Computed values

| Formula | Space group | Case | Functional | Remark | Log10 of the vacancies per host atom needed to trap half of the S (100 °C) | Log10 of the vacancies per host atom needed to trap half of the S (400 °C) | Log10 of the vacancies per host atom needed to trap half of the S (800 °C) |
|---|---|---|---|---|---|---|---|
| cubic Al | No. 225 | bound vacancy–sulfur pair | RPBE on rescaled r2SCAN geometries | not checked against measurements | -24.5 | -14.3 | -9.6 |
| tetragonal NbAl<sub>3</sub> | No. 139 | sulfur trapped by the niobium vacancy | r2SCAN | not checked against measurements | -57.6 | -32.3 | -20.6 |
| orthorhombic RhSi | No. 62 | sulfur trapped by the rhodium vacancy | r2SCAN+rVV10 on rescaled r2SCAN geometries | not checked against measurements | -47.7 | -26.8 | -17.1 |
| orthorhombic TiSi | No. 62 | sulfur trapped by the titanium vacancy | PBEsol on rescaled r2SCAN geometries | not checked against measurements | -40.9 | -22.9 | -14.6 |
| tetragonal TiAlN<sub>2</sub> | No. 141 | sulfur trapped by the aluminum vacancy | PBEsol on rescaled r2SCAN geometries | not checked against measurements; the small cell strains the interstitial, raising its energy; the lone vacancy reconstructs, with one Ti atom moved from its own site to a site of Al | -19.7 | -11.0 | -6.9 |
| ZrSi2 | Cmcm | S trapped at a vacancy of Si, the lowest of the inequivalent Si sites | PBEsol on rescaled r2SCAN geometries | not checked against measurements; includes the vacancy's move to another kind of site | -52.2 | -29.0 | -18.2 |